{"compound": "Hf3S4Se2", "system": "P substituting for S (site 1 of 2) in a sheet, 1 in 12", "method": "PBE", "electron work function [eV]": 6.13}
{"compound": "TiCu", "space_group": "P-6m2", "system": "(11-20) surface, 6.8 Å film", "method": "PBE", "electron work function [eV]": 3.55}
{"compound": "orthorhombic intermetallic TaW", "space_group": "Cmmm", "system": "(100)-oriented surface, 14.4 Å thick film", "method": "r2SCAN", "electron work function [eV]": 3.98}
{"compound": "orthorhombic FeB (iron boride)", "space_group": "Pnma", "system": "(001)-oriented surface, 7.9 Å thick film", "method": "PBEsol", "electron work function [eV]": 4.85, "measured": "FeB (Pnma): work function = 3.6 eV"}
{"compound": "rhombohedral CoNiSi4 (cobalt nickel silicide)", "space_group": "R-3m", "system": "(11-20)-oriented surface, 3.8 Å thick film", "method": "PBE", "electron work function [eV]": 4.60}
{"compound": "tetragonal YTiGe (yttrium titanium germanide)", "space_group": "P4/nmm", "system": "(100)-oriented surface, 6.0 Å thick film", "method": "revPBE", "electron work function [eV]": 2.90}
{"compound": "monoclinic intermetallic CoNiAl2", "space_group": "P21", "system": "(100)-oriented surface, 9.1 Å thick film", "method": "r2SCAN", "electron work function [eV]": 4.61}
{"compound": "CoFe", "space_group": "P-6m2", "system": "(11-20) surface, 6.2 Å film", "method": "r2SCAN", "electron work function [eV]": 4.17}
{"compound": "tetragonal intermetallic RhAl3", "space_group": "P4/mmm", "system": "(110)-oriented surface, 4.0 Å thick film", "method": "LDA", "electron work function [eV]": 4.65}
{"compound": "monoclinic intermetallic Pt2Ni3Cu", "space_group": "P2/m", "system": "(001)-oriented surface, 18.7 Å thick film", "method": "PBEsol", "electron work function [eV]": 5.33}
{"compound": "tetragonal intermetallic Ta2NbRu3", "space_group": "P4/mmm", "system": "(110)-oriented surface, 6.5 Å thick film", "method": "PBE", "electron work function [eV]": 4.54}
{"compound": "cubic SnSTe", "space_group": "F-43m", "system": "(001)-oriented surface, 16.9 Å thick film", "method": "PBE", "electron work function [eV]": 5.18}
{"compound": "tetragonal NbAs (niobium arsenide)", "space_group": "I41md", "system": "(100)-oriented surface, 6.9 Å thick film", "method": "rev-vdW-DF2", "electron work function [eV]": 4.72}
{"compound": "tetragonal intermetallic RuNiAl2", "space_group": "P4/mmm", "system": "(110)-oriented surface, 8.4 Å thick film", "method": "r2SCAN", "electron work function [eV]": 4.87}
{"compound": "monoclinic NbWS4 (niobium tungsten sulfide)", "space_group": "Pm", "system": "two-dimensional (2D) nanosheet, 2 monolayers", "method": "PW91", "electron work function [eV]": 5.99}
{"compound": "rhombohedral ScIn2GaN4 (scandium indium gallium nitride)", "space_group": "R-3m", "system": "(11-20)-oriented surface, 8.0 Å thick film", "method": "LDA", "electron work function [eV]": 4.68}
{"compound": "orthorhombic intermetallic AgCuNiSn", "space_group": "Pmn21", "system": "(100)-oriented surface, 8.9 Å thick film", "method": "PBE", "electron work function [eV]": 4.46}
{"compound": "PtPdSi2", "space_group": "Pmn21", "system": "(100) surface, 5.3 Å film", "method": "PBEsol", "electron work function [eV]": 4.75}
{"compound": "trigonal FeNiTe2 (iron nickel telluride)", "space_group": "P-3m1", "system": "(11-20)-oriented surface, 3.9 Å thick film", "method": "PBE+rVV10L", "remark": "doubtful", "electron work function [eV]": 4.27}
{"compound": "rock-salt TiN", "system": "(110)-oriented surface, 6.0 Å thick film", "method": "PBEsol", "electron work function [eV]": 3.38, "measured": "TiN (Fm-3m): work function = 4.7 eV"}
{"compound": "monoclinic intermetallic Ag2Ni3Sn2", "space_group": "C2/m", "system": "(001)-oriented surface, 10.2 Å thick film", "method": "r2SCAN", "electron work function [eV]": 4.27}
{"compound": "Mg3Zn2O5", "space_group": "C2/m", "system": "(100) surface, 8.6 Å film", "method": "r2SCAN", "electron work function [eV]": 5.13}
{"compound": "D022 VNi3", "space_group": "I4/mmm", "system": "(100) surface, 5.2 Å film", "method": "r2SCAN", "electron work function [eV]": 4.68}
{"compound": "CdO (cadmium oxide)", "system": "(110)-cut slab, thickness ~9 Å, Cu replacing the outermost Cd atoms", "method": "WC", "remark": "doubtful", "electron work function [eV]": 5.82}